{"compound": "low-cristobalite SiO₂(101) with 4.9 single silanol groups per square nanometre", "system": "reaction O-AlMe2* + H2O → O-AlMe(OH)* + CH4 (co-reactant's ligand exchange; following O-H* + AlMe3 → O-AlMe2* + CH4; the grafted Al is bonded to one O and one OH of the surface), A = 1.63 nm² per surface cell", "method": "transition-state theory on RPBE//r²SCAN+rVV10", "remark": "r2SCAN+rVV10 missed its lab check on barriers", "log10 of the rate constant of crossing the barrier in s⁻¹ (from the adsorbed state, 400 °C)": 5.8}
{"compound": "H-terminated Si(110) except at the reaction site", "system": "reaction PH3(g) → PH2* + H* (dissociative adsorption) at two bonded surface atoms (bare Si and bare Si), A = 1.25 nm² per surface cell", "method": "transition-state theory on HSE06-D3(BJ)//r²SCAN+rVV10 with a ωB97M-V cluster correction", "remark": "r2SCAN+rVV10 missed its lab check on barriers", "log10 of the rate constant of crossing the barrier in s⁻¹ (from the adsorbed state, 800 °C)": 9.1, "log10 of the rate constant of crossing the barrier in s⁻¹ (from the adsorbed state, 1000 °C)": 9.7}
{"compound": "Si(001)-2×1 surface with a single subsurface Ge atom beneath the reactive site, otherwise clean", "system": "reaction SiH2Cl* → SiHCl* + H* (decomposition of an adsorbed fragment; the group's H moves to a surface Si atom that is three or more bonds from its site, and its Si atom bonds to a surface Si atom that is two bonds from its site) at the two atoms of one dimer (Si-SiH2Cl and Si-Cl), A = 2.36 nm² per surface cell", "method": "transition-state theory on rev-vdW-DF2//r²SCAN+rVV10", "remark": "r2SCAN+rVV10 missed its lab check on barriers; a bare dimer is flat rather than buckled in some state; a lower path may exist; a spin crossing wasn't calculated; its electronic state is in doubt", "log10 of the rate constant of crossing the barrier in s⁻¹ (400 °C)": 5.5, "log10 of the rate constant of crossing the barrier in s⁻¹ (600 °C)": 7.2, "log10 of the rate constant of crossing the barrier in s⁻¹ (800 °C)": 8.2, "log10 of the rate constant of crossing the barrier in s⁻¹ (1000 °C)": 9.0}